Task: estimate the DFT-PBEsol result for Zr2LaNaO6 [No. 123].
Answer: ΔEf -3.25 eV per atom